Computed values

Q: What does ωB97X-D3(BJ) give for gaseous SeMePh⁻ (doublet, in loosely held pieces, anion of: methyl(phenyl)selenium) (remark: the ion is at best metastable)?
A: The Se Hirshfeld charge is -0.54 e and the Hirshfeld ρ$_{s}$(Se) is 0.00.